| compound | symmetry | functional | ΔHf [eV atom⁻¹] |
|---|---|---|---|
| Pb31TeSe32 | C2/m | HSEsol | -0.56 |
| Ni7Ge3 | Cmmm | r2SCAN | -0.20 |
| BaSr9Be4Ti2N12 | P4/nmm | r2SCAN | -1.15 |
| SrRuO3 | P-6m2 | r2SCAN | -1.94 |
| Ge2MoO6 | Pbcn | r²SCAN+U | -1.92 |
| Ba25TiF54 | P1 | r2SCAN | -4.12 |
| MgNi2O4 | I41/amd | HSE06 | -1.59 |
| Zn6As3Br2Cl | I212121 | r²SCAN+rVV10 | -0.53 |
| CaRh2O4 | Pnma | HSE06 | -1.61 |
| Si6C6H7 | Cm | r2SCAN | -0.20 |
| Na3Cu3As2S6 | I-43m | HSE06 | -0.55 |
| InAlCl4 | Pnma | HSEsol | -1.45 |